DFT results

Q: What does DFT-r2SCAN give for an H atom (neighbours Ga at 1.72 Å (which has 3 O), In at 1.91 Å (4 O); nearest O at 2.51 and 2.55 Å; H at 2.27 Å) at an O vacancy holding two H (charge 0; as two H on metals; the missing O was bonded to 2 In, 1 Ga and 1 Zn; nearest metals Ga at 1.7 Å, Zn at 2.0 Å, In at 2.2 Å, In at 2.6 Å and Zn at 3.3 Å) in a-InGaZnO4 cooled at a rate of 3 × 10¹² K/s (remark: such values missed their lab check, which had only other elements; a learned potential made the glass)?
A: The quadrupole coupling C_Q of ²H is 0.051 MHz and the field-gradient asymmetry η is 0.52.

Q: What does DFT-r2SCAN give for an H atom (of a hydroxyl; nearest O at 1.037 and 1.43 Å; its O has In at 2.10 Å (which has 6 O), In at 2.20 Å (6 O), In at 2.27 Å (6 O)) at interstitial H (charge +1; as a hydroxyl; nearest metals In at 2.5 Å, In at 2.6 Å, In at 2.8 Å, In at 2.9 Å and In at 2.9 Å) in amorphous indium gallium zinc oxide with an atomic ratio of In:Ga:Zn = 10:1:1 (remark: such values missed their lab check, which had only other elements; a learned potential made the glass; the structure isn't a minimum in HSE06; includes a lasting rearrangement of the glass)?
A: The quadrupole coupling C_Q of ²H is 0.121 MHz and the field-gradient asymmetry η is 0.15.

Q: What does DFT-r2SCAN give for an H atom (neighbours Zn at 1.61 Å (which has 3 O), In at 2.06 Å (4 O); nearest O at 2.35 and 2.45 Å) at interstitial H (charge -1; as H on metal; nearest metals Zn at 1.6 Å, In at 2.1 Å, Ga at 2.4 Å, Ga at 3.1 Å and Ga at 3.2 Å) in amorphous indium gallium zinc oxide with an atomic ratio of In:Ga:Zn = 1:3:2 (remark: such values missed their lab check, which had only other elements; a learned potential made the glass; usually not the lowest form at this charge; includes a lasting rearrangement of the glass)?
A: The quadrupole coupling C_Q of ²H is 0.058 MHz and the field-gradient asymmetry η is 0.52.

Q: What does DFT-r2SCAN give for an H atom (neighbours In at 1.86 Å (which has 4 O), In at 1.90 Å (5 O); nearest O at 2.69 and 2.78 Å) at an O vacancy holding one H (charge +1; as H on metal; the missing O was bonded to 2 In and 1 Ga; nearest metals In at 2.0 Å, In at 2.2 Å, Ga at 2.9 Å, In at 3.3 Å and In at 3.9 Å) in amorphous indium gallium zinc oxide with an atomic ratio of In:Ga:Zn = 4:1:1 (remark: such values missed their lab check, which had only other elements; a learned potential made the glass; includes a lasting rearrangement of the glass)?
A: The quadrupole coupling C_Q of ²H is 0.077 MHz and the field-gradient asymmetry η is 0.01.

Task: estimate the DFT-r2SCAN result for an H atom (of a hydroxyl; nearest O at 1.010 and 1.66 Å; its O has Ga at 1.93 Å (which has 4 O), In at 2.28 Å (6 O)) at interstitial H (charge +1; as a hydroxyl; nearest metals Ga at 2.4 Å, In at 2.7 Å, Ga at 2.8 Å, In at 2.8 Å and In at 2.8 Å) in amorphous In-Ga-Zn oxide (In:Ga:Zn = 4:2:3) (remark: such values missed their lab check, which had only other elements; a learned potential made the glass).
Answer: quadrupole coupling C_Q of ²H 0.171 MHz and field-gradient asymmetry η 0.05

Task: estimate the DFT-r2SCAN result for an H atom (neighbours In at 1.74 Å (which has 4 O), In at 2.35 Å (4 O); nearest O at 2.85 and 2.97 Å) at an O vacancy holding two H (charge 0; as two H on metals; the missing O was bonded to 3 In; nearest metals In at 2.0 Å, In at 2.3 Å, In at 2.8 Å, Zn at 3.5 Å and Zn at 3.6 Å) in amorphous InZnO_x (In/Zn = 1/5) (remark: such values missed their lab check, which had only other elements; a learned potential made the glass).
Answer: quadrupole coupling C_Q of ²H 0.064 MHz and field-gradient asymmetry η 0.12